Computed values

With r²SCAN-D4//PBE0-D3(BJ), we obtain for the gas-phase reaction GaF3(C2H4) → GaF3 + C2H4 (remark: this method missed its lab check) a bond dissociation enthalpy at 298 K of 73.1 kJ/mol.
With HSE06 hybrid DFT, we obtain for tin incorporated on the gallium sublattice complexed with interstitial fluorine in InGaZnO4 (indium gallium zinc oxide) (P2/m) (Ga and Zn ordered in rows, charge +1, spin 1/2, about Cs symmetry, nucleus: O with 2 Ga at 1.81 to 2.01 Å, with the most spin) a net p spin on the atom (in its PAW sphere) of 0.464 electrons.
Calculations on an O atom (bonded to 1 In and 3 Zn at 1.94 to 2.22 Å) in amorphous In-Ga-Zn-O (In:Ga:Zn = 1:1:2) (pristine structure from quench run 1) with r2SCAN meta-GGA (remark: such values missed their lab check; a learned potential made the glass) yield a quadrupole coupling C_Q of ¹⁷O of -1.46 MHz and a field-gradient asymmetry η of 0.69.
Calculations on the gas-phase reaction Si(CH3)3(NHSi(CH3)3) + SiH(NH2)3 → SiH(CH3)3 + Si(CH3)3(NHSi(NH2)3) (second reactant: a molecular model of a hydride on nitride; surface modeled: silicon nitride) with transition-state theory with Eckart tunneling on PBE0-D3(BJ)//ωB97X-D3(BJ) (remark: not checked against measurements) yield a log10 of the rate constant in cm³ molecule⁻¹ s⁻¹ (100 °C, high-pressure limit) of -35.3, a log10 of the rate constant in cm³ molecule⁻¹ s⁻¹ (200 °C, high-pressure limit) of -31.6, a log10 of the rate constant in cm³ molecule⁻¹ s⁻¹ (300 °C, high-pressure limit) of -29.1 and a log10 of the rate constant in cm³ molecule⁻¹ s⁻¹ (400 °C, high-pressure limit) of -27.3.
Calculations on the reaction Si-N + HF → Si-F + H-N of one molecule with one Si-N bond in hydrogenated amorphous SiCN with 39 atomic percent hydrogen (simulated as Si36N22C28H54) (at one 1.77 Å bond picked for a low transition state, with the attacked Si bonded to 1 H and 3 N, and the leaving N to 1 H and 2 Si at angles of 114° and 126° to the bond) with PBE0-D3(BJ) on r²SCAN+rVV10 geometries (remark: the same calculation in r2SCAN+rVV10 missed its lab check on reaction energies; the glass is a bond-switching model) yield a reaction energy (from the free gas and the empty glass, negative if favourable) of -1.04 eV.
Calculations on monoclinic ZrO2, space group P21/c, with Mg on 3.12% and W on 3.12% of cation sites (stress-free, Zr30MgWO64 SQS supercell, one configuration) with r2SCAN meta-GGA (remark: not checked against measurements) yield a mean optical permittivity of 4.88.
With r2SCAN meta-GGA, we obtain for an O atom (bonded to 2 Ga and 1 Zn; 2.66 Å from the defect) at an O vacancy holding two H (charge +2; as one H on metal and a hydroxyl; the missing O was bonded to 2 Ga and 2 Zn; nearest metals Ga at 1.8 Å, Zn at 2.6 Å, Zn at 2.9 Å, Ga at 3.0 Å and Zn at 3.1 Å) in amorphous Ga-Zn-O with Ga:Zn = 1:1 (remark: not checked against measurements; a learned potential made the glass; without the cell's charged background, about 0.2 eV higher per unit of positive charge; with the core hole its sign may differ) an initial-state O 1s binding-energy shift (relative to its element's mean in the defect-free film) of 0.22 eV and an initial-state O 1s binding-energy shift (relative to the same atom without the defect) of 0.28 eV.
Calculations on the product complex of the gas-phase ligand exchange Co(CH2CHCH2)(CO)3 + BH3 → CoH(CO)3 + BH2CH2CHCH2 (singlet) with ωB97X-D3(BJ) yield a Co-C distance (bond that the reaction breaks) of 2.11 Å, a Co-C Mayer bond order (bond that the reaction breaks) of 1.11, a B-H distance (bond that the reaction breaks) of 1.45 Å, a B-H Mayer bond order (bond that the reaction breaks) of 0.31, a Co-H distance (bond that the reaction forms) of 1.54 Å and a Co-H Mayer bond order (bond that the reaction forms) of 0.55.
Calculations on the mean line of the regular Hf atoms 3 to 5.5 Å from the metal in the amorphous HfO2 in a stack of amorphous HfO2 between W(110) electrodes with PBEsol on r²SCAN geometries (remark: one small model of the interface; the stack has a lower, rebuilt form; the frozen core made Hf's shifts 21% too large in test molecules) yield a standard deviation over atoms of the initial-state Hf 4f shift of 0.25 eV.
Calculations on AlCl3 on a GaN(0001) slab with OH on three out of four top Ga atoms and H2O on the others (non-dissociative adsorption, θ = 0.95 nm⁻²) with ωB97M-V//r²SCAN+rVV10 (remark: not checked against measurements; the slab has an unscreened polarization field; the surface is metastable, as it has a lower form; a bond of the surface opens) yield an adsorption energy (against half a free Al2Cl6 molecule) of -2.24 eV.
With r²SCAN+rVV10, we obtain for the reaction O-Zr(C5H5)(NMe2)2* + O3 → O-Zr(NMe2)2(C5H5O3)* (oxidant's insertion; following O-H* + ZrCp(NMe2)3 → O-Zr(C5H5)(NMe2)2* + HNMe2; the grafted Zr is bonded to two O of the surface) on hydroxylated m-ZrO2(-111) with 4.5 bridging OH groups per nm² (A = 1.33 nm² per surface cell) a length of the new C-O bond in the product (shorter of two) of 1.44 Å and a length of the new C-O bond in the product (longer of two) of 1.44 Å.
Calculations on the gas-phase dissociation P(OEt)2⁺ → P(OEt) + OEt⁺ (rearranged) with ωB97M-V//ωB97X-D3(BJ) (remark: not checked against measurements) yield a dissociation energy at 0 K of 3.74 eV.